First-principles data

crystal	symmetry	case	functional	result
ordered Ga0.4Al0.6P0.2Sb0.8	#160	+1% biaxial strain in the (0001) plane	GGA-PBEsol	E(ε) − E(0) 1.878 meV/atom; half-trace of the in-plane stress tensor (compression negative) 1.164 GPa
Al7 Cu4 Ni1	#47	-	GGA-PBE	N(E) within ~0.4 eV of E_F 0.321 states/eV per atom